Crystal	Case	Theory	Remark	Result
a shorted capacitor of wurtzite AlN (0001) between Ti-ended TiN(111) electrodes	8 cation planes thick, rock-salt TiN strained to fit the film, abrupt single-domain model, with 1/3 N added for each outermost cation at its top interface, at the bottom electrode	RPBE on r2SCAN+rVV10 geometries	the same calculation in r2SCAN+rVV10 missed its lab check; includes any change in the interface's bonding	n-type Schottky barrier for P away from the electrode relative to P toward it -0.33 eV
short-circuited CoAl(001)/wz-Zn0.67Mg0.33O(0001)/CoAl(001) heterostructure with each electrode terminated by its Al plane	thickness 8 cation planes, zigzag-chain ordered alloy (minority cation), CsCl-type CoAl electrodes strained to the film's lattice, monodomain	LDA on r2SCAN+rVV10 geometries	the same calculation in r2SCAN+rVV10 missed its lab check; an interface reacted; sensitive to the k-mesh; carriers spilled into the film in r2SCAN+rVV10, so barriers and fields reflect a pinned band edge, not the interface; includes any change in the interface's bonding	n-type Schottky barrier for P away from the electrode relative to P toward it 0.21 eV
Rh(111)/wz-Al0.86B0.14N(0001)/Rh(111) heterostructure under short-circuit conditions	thickness 8 cation planes, cation-ordered alloy (zigzag chains of the less abundant cation), fcc-Rh strained in plane to the ferroelectric, atomically sharp interfaces, monodomain	PBEsol with a finer k-mesh on r2SCAN+rVV10 geometries	the same calculation in r2SCAN+rVV10 missed its lab check; includes any change in the interface's bonding	n-type Schottky barrier for P away from the electrode relative to P toward it 0.80 eV
short-circuited SrRuO3(001)/wurtzite GaN(0001)/SrRuO3(001) capacitor with RuO2-terminated electrodes	8 cation planes, cubic perovskite SrRuO3 electrodes strained to the film, single domain	RPBE on r2SCAN+rVV10 geometries	the same calculation in r2SCAN+rVV10 missed its lab check; an electrode reconstructed; an interface reacted; a band edge may be pinned at the Fermi level; includes any change in the interface's bonding	n-type Schottky barrier for P away from the electrode relative to P toward it 1.11 eV
Mo/o-Hf0.5Zr0.5O2/Mo stack in short circuit ((001)-oriented Pca2_1 film, (110)-oriented metal)	8 cation layers thick, ordered alloy under -2% biaxial strain, bcc Mo strained to match the film, abrupt interfaces, single domain, polarization relative to cubic fluorite	PBEsol with a finer k-mesh on r2SCAN+rVV10 geometries	the same calculation in r2SCAN+rVV10 missed its lab check; includes any change in the interface's bonding	n-type Schottky barrier for P away from the electrode relative to P toward it -0.22 eV
a shorted capacitor of wurtzite Al0.86Sc0.14N (0001) between Ir(111) electrodes	8 cation planes thick, ordered alloy with zigzag chains of the rarer cation, fcc Ir strained to fit the film, abrupt single-domain model	PBEsol with a finer k-mesh on r2SCAN+rVV10 geometries	the same calculation in r2SCAN+rVV10 missed its lab check; includes any change in the interface's bonding	n-type Schottky barrier for P away from the electrode relative to P toward it -0.29 eV
a shorted capacitor of polar (Pca21) ZrO2 (111) between Cr(111) electrodes	6 cation planes thick, bcc Cr strained to fit the film, abrupt single-domain model, polarization counted from cubic fluorite	LDA on r2SCAN+rVV10 geometries	the same calculation in r2SCAN+rVV10 missed its lab check; the electrode is strained by up to 6.5%; an electrode reconstructed; sensitive to spin; includes any change in the interface's bonding	n-type Schottky barrier for P away from the electrode relative to P toward it -0.32 eV
short-circuited thin-film capacitor of (001)-oriented P4mm PbZr0.5Ti0.5O3 contacted by the SrO planes of two SrVO3(001) electrodes	17 cation planes, (Zr,Ti)O2 outer planes, ordered alloy, electrodes of cubic perovskite SrVO3 strained to the film lattice, abrupt interfaces and one polar domain	PBEsol with a finer k-mesh on r2SCAN+rVV10 geometries	the same calculation in r2SCAN+rVV10 missed its lab check; sensitive to spin; carriers spilled into the film in r2SCAN+rVV10, so barriers and fields reflect a pinned band edge, not the interface; includes any change in the interface's bonding	n-type Schottky barrier for P away from the electrode relative to P toward it 1.64 eV
Al(111)/wz-AlN(0001)/Al(111) heterostructure under short-circuit conditions	12-cation-layer film, fcc Al electrodes strained to the film's lattice, monodomain, sharp interfaces	LDA on r2SCAN+rVV10 geometries	the same calculation in r2SCAN+rVV10 missed its lab check; an electrode reconstructed; includes any change in the interface's bonding	n-type Schottky barrier for P away from the electrode relative to P toward it -0.08 eV
a shorted capacitor of wurtzite Ga0.67Sc0.33N (0001) between Pd(111) electrodes	8 cation planes thick, ordered alloy with zigzag chains of the rarer cation, fcc Pd strained to fit the film, abrupt single-domain model	r2SCAN+rVV10	this method missed its lab check; includes any change in the interface's bonding	n-type Schottky barrier for P away from the electrode relative to P toward it 0.15 eV; effective electrode screening length (λ_eff) 0.006 Å
short-circuited capacitor of tetragonal P4mm PbZr0.5Ti0.5O3(001) with TiN(001) electrodes	17 cation planes thick, ending in PbO, ordered alloy, rock-salt TiN strained to fit the film, abrupt single-domain model	r2SCAN+rVV10	this method missed its lab check; the electrode is strained by up to 5.5%; sensitive to spin; a band edge is near the Fermi level in r2SCAN+rVV10, so carriers may spill into the film; electrons in the film probably pin an interface's barrier; includes any change in the interface's bonding	n-type Schottky barrier for P away from the electrode relative to P toward it -0.61 eV
a shorted capacitor of wurtzite ZnO (0001) between Ti-ended TiC(111) electrodes	8 cation planes thick, rock-salt TiC strained to fit the film, single domain	LDA on r2SCAN+rVV10 geometries	the same calculation in r2SCAN+rVV10 missed its lab check; the electrode is strained by up to 5.7%; an interface reacted; sensitive to the k-mesh; a band edge is near the Fermi level in r2SCAN+rVV10, so carriers may spill into the film; includes any change in the interface's bonding	n-type Schottky barrier for P away from the electrode relative to P toward it -1.38 eV
wurtzite-structured Al0.86B0.14N(0001) thin film with nitrogen-terminated WN(0001) top and bottom electrodes shorted together	8-cation-layer monodomain film, minority cations ordered in zigzag chains, sharp interfaces, NiAs-structure WN electrodes strained to the film lattice	r2SCAN+rVV10	this method missed its lab check; the electrode is strained by up to 5.5%; an electrode reconstructed; includes any change in the interface's bonding	n-type Schottky barrier for P away from the electrode relative to P toward it -0.52 eV; effective electrode screening length (λ_eff) -0.016 Å
w-Al0.86B0.14N(0001) parallel-plate capacitor (WSi2(110) plates, shorted, V = 0)	8 cation planes thick, ordered alloy with zigzag chains of the rarer cation, tetragonal WSi2 strained to fit the film, single domain	LDA on r2SCAN+rVV10 geometries	the same calculation in r2SCAN+rVV10 missed its lab check; an interface reacted; includes any change in the interface's bonding	n-type Schottky barrier for P away from the electrode relative to P toward it 0.48 eV
Ru/o-Hf0.5Zr0.5O2/Ru stack in short circuit ((111)-oriented Pca2_1 film, (0001)-oriented metal)	6 cation planes thick, ordered alloy, hcp Ru strained to fit the film, abrupt single-domain model, polarization counted from cubic fluorite, with Ta in place of the metal of the electrode's first plane at its top interface, at the bottom electrode	PBEsol with a finer k-mesh on r2SCAN+rVV10 geometries	the same calculation in r2SCAN+rVV10 missed its lab check; an electrode reconstructed; includes any change in the interface's bonding	n-type Schottky barrier for P away from the electrode relative to P toward it -0.25 eV
shorted Mo(110)/w-Al0.67Sc0.33N(0001)/W(110) stack, listed bottom/film/top	8 cation planes thick, ordered alloy with zigzag chains of the rarer cation, bcc Mo and bcc W strained to fit the film, abrupt single-domain model, at the top electrode	PBEsol on r2SCAN+rVV10 geometries	the same calculation in r2SCAN+rVV10 missed its lab check; includes any change in the interface's bonding	n-type Schottky barrier for P away from the electrode relative to P toward it -0.50 eV
polar o-phase (Pca21) Hf0.5Zr0.5O2 (001) layer between two grounded Ir (001) contacts	monodomain ordered-alloy ferroelectric 8 cation layers thick, fcc Ir constrained to its in-plane lattice, abrupt interfaces, polarization with respect to Fm-3m fluorite	TASK on r2SCAN+rVV10 geometries	the same calculation in r2SCAN+rVV10 missed its lab check; the electrode is strained by up to 7.4%; an electrode reconstructed; includes any change in the interface's bonding	n-type Schottky barrier for P away from the electrode relative to P toward it -0.90 eV
a shorted capacitor of polar (Pca21) ZrO2 (111) between Ru(0001) electrodes	6 cation planes thick, hcp Ru strained to fit the film, abrupt single-domain model, polarization counted from cubic fluorite, with 1/2 O added for each outermost cation at its top interface, at the top electrode	PBEsol with a finer k-mesh on r2SCAN+rVV10 geometries	the same calculation in r2SCAN+rVV10 missed its lab check; includes any change in the interface's bonding	n-type Schottky barrier for P away from the electrode relative to P toward it -0.10 eV
W/o-Hf0.5Zr0.5O2/W stack in short circuit ((001)-oriented Pca2_1 film, (110)-oriented metal)	8 cation layers thick, ordered alloy under -1% biaxial strain, bcc W strained to match the film, abrupt interfaces, single domain, polarization relative to cubic fluorite	TASK on r2SCAN+rVV10 geometries	the same calculation in r2SCAN+rVV10 missed its lab check; includes any change in the interface's bonding	n-type Schottky barrier for P away from the electrode relative to P toward it -0.43 eV
short-circuited TiN(111)/wz-Al0.67Sc0.33N(0001)/TiN(111) heterostructure with each electrode terminated by its Ti plane	8 cation planes thick, ordered alloy with zigzag chains of the rarer cation, rock-salt TiN strained to fit the film, abrupt single-domain model, with Pt in place of the metal of the electrode's first plane at its top interface, at the top electrode	PBEsol with a finer k-mesh on r2SCAN+rVV10 geometries	the same calculation in r2SCAN+rVV10 missed its lab check; the electrode is strained by up to 5.6%; an electrode reconstructed; includes any change in the interface's bonding	n-type Schottky barrier for P away from the electrode relative to P toward it -0.54 eV
wurtzite-structured Zn0.67Mg0.33O(0001) thin film with tungsten-terminated WN(0001) top and bottom electrodes shorted together	thickness 8 cation planes, zigzag-chain ordered alloy (minority cation), NiAs-type WN electrodes strained to the film's lattice, monodomain	PBEsol with a finer k-mesh on r2SCAN+rVV10 geometries	the same calculation in r2SCAN+rVV10 missed its lab check; an interface reacted; carriers spilled into the film in r2SCAN+rVV10, so barriers and fields reflect a pinned band edge, not the interface; includes any change in the interface's bonding	n-type Schottky barrier for P away from the electrode relative to P toward it 0.20 eV
NbN/Hf0.5Zr0.5O2/NbN capacitor (polar Pca2_1 (001) film, (110) electrodes, short-circuited)	cation-ordered monodomain film of 8 cation layers, rocksalt NbN electrodes strained to the film lattice, sharp interfaces, P relative to cubic fluorite	TASK on r2SCAN+rVV10 geometries	the same calculation in r2SCAN+rVV10 missed its lab check; includes any change in the interface's bonding	n-type Schottky barrier for P away from the electrode relative to P toward it 1.67 eV
a shorted capacitor of wurtzite AlN (0001) between Pt(111) electrodes	8 cation planes thick, fcc Pt strained to fit the film, abrupt single-domain model, with 1/3 H added for each outermost cation at its top interface, at the bottom electrode	r2SCAN+rVV10	this method missed its lab check; an electrode reconstructed; includes any change in the interface's bonding	n-type Schottky barrier for P away from the electrode relative to P toward it 0.01 eV; effective electrode screening length (λ_eff) 0.000 Å
Ru/o-HfO2/Ru stack in short circuit ((111)-oriented Pca2_1 film, (0001)-oriented metal)	6 cation planes thick, hcp Ru strained to fit the film, abrupt single-domain model, polarization counted from cubic fluorite, with 1/2 O added and 1/2 H added for each outermost cation at its top interface, at the bottom electrode	LDA on r2SCAN+rVV10 geometries	the same calculation in r2SCAN+rVV10 missed its lab check; includes any change in the interface's bonding	n-type Schottky barrier for P away from the electrode relative to P toward it -0.16 eV
MFM capacitor of P4mm-phase PbTiO3 (001) with its O-terminated IrO2(110) top and bottom electrodes shorted	11 cation planes thick, ending in PbO, rutile IrO2 strained to fit the film, single domain	LDA on r2SCAN+rVV10 geometries	the same calculation in r2SCAN+rVV10 missed its lab check; an electrode reconstructed; an interface reacted; includes any change in the interface's bonding	n-type Schottky barrier for P away from the electrode relative to P toward it 0.34 eV
Pt(111)/wz-Al0.67Sc0.33N(0001)/Pt(111) heterostructure under short-circuit conditions	8 cation planes thick, ordered alloy with zigzag chains of the rarer cation, fcc Pt strained to fit the film, single domain, with In in place of all the outermost cations at its top interface, at the bottom electrode	RPBE on r2SCAN+rVV10 geometries	the same calculation in r2SCAN+rVV10 missed its lab check; a band edge is near the Fermi level in r2SCAN+rVV10, so carriers may spill into the film; an interface reacted; includes any change in the interface's bonding	n-type Schottky barrier for P away from the electrode relative to P toward it -0.03 eV
a shorted capacitor of polar (Pca21) Hf0.5Zr0.5O2 (001) between Ta-ended TaN(111) electrodes	10 cation planes thick, ordered alloy, rock-salt TaN strained to fit the film, abrupt single-domain model, polarization counted from cubic fluorite	LDA on r2SCAN+rVV10 geometries	the same calculation in r2SCAN+rVV10 missed its lab check; an electrode reconstructed; includes any change in the interface's bonding	n-type Schottky barrier for P away from the electrode relative to P toward it -0.71 eV
a shorted capacitor of polar (Pca21) Hf0.5Zr0.5O2 (111) between Re(0001) electrodes	6 cation planes thick, ordered alloy, hcp Re strained to fit the film, abrupt single-domain model, polarization counted from cubic fluorite	RPBE on r2SCAN+rVV10 geometries	the same calculation in r2SCAN+rVV10 missed its lab check; includes any change in the interface's bonding	n-type Schottky barrier for P away from the electrode relative to P toward it -0.15 eV
shorted capacitor of wurtzite Al0.67Sc0.33N (0001) on Pt(111) and under Zr-ended ZrN(111)	8 cation planes thick, ordered alloy with zigzag chains of the rarer cation, fcc Pt and rock-salt ZrN strained to fit the film, abrupt single-domain model, at the top electrode	LDA on r2SCAN+rVV10 geometries	the same calculation in r2SCAN+rVV10 missed its lab check; a band edge may be pinned at the Fermi level; includes any change in the interface's bonding	n-type Schottky barrier for P away from the electrode relative to P toward it 0.56 eV
(001)-oriented polar orthorhombic ZrO2 (space group Pca2_1) between short-circuited titanium-terminated TiN(111) electrodes	8 cation planes thick, rock-salt TiN strained to fit the film, abrupt single-domain model, polarization counted from cubic fluorite, with 1/2 O removed and 1/2 F added for each outermost cation at its top interface, at the bottom electrode	RPBE on r2SCAN+rVV10 geometries	the same calculation in r2SCAN+rVV10 missed its lab check; a band edge is near the Fermi level in r2SCAN+rVV10, so carriers may spill into the film; electrons in the film probably pin an interface's barrier; includes any change in the interface's bonding	n-type Schottky barrier for P away from the electrode relative to P toward it 0.54 eV
Mo/o-ZrO2/Mo stack in short circuit ((001)-oriented Pca2_1 film, (110)-oriented metal)	8 cation planes thick, bcc Mo strained to fit the film, abrupt single-domain model, polarization counted from cubic fluorite, with 1/2 F added for each outermost cation at its top interface, at the bottom electrode	PBEsol with a finer k-mesh on r2SCAN+rVV10 geometries	the same calculation in r2SCAN+rVV10 missed its lab check; includes any change in the interface's bonding	n-type Schottky barrier for P away from the electrode relative to P toward it -0.02 eV
RuAl/Hf0.5Zr0.5O2/RuAl capacitor (polar Pca2_1 (001) film, (110) electrodes, short-circuited)	8 cation planes thick, ordered alloy, CsCl-type RuAl strained to fit the film, abrupt single-domain model, polarization counted from cubic fluorite, with 1/2 H added for each outermost cation at its top interface, at the top electrode	r2SCAN+rVV10	this method missed its lab check; includes any change in the interface's bonding	n-type Schottky barrier for P away from the electrode relative to P toward it -0.42 eV; effective electrode screening length (λ_eff) -0.033 Å